Simulation summary

* Pb₂HfTiO₆ [I4mm, No. 107], neutral oxygen monovacancy (next to 1 Hf), 30-atom supercell, referenced to the pure elements: DFT (r2SCAN) (remark: doubtful: it includes the strain energy of another functional's geometry) energy of formation 5.4 eV
* TiNbC2 [P4/mmm], neutral Ti-on-Nb antisite, 32-atom cell, from the pure elements: DFT-PBEsol (remark: doubtful) energy of formation -0.5 eV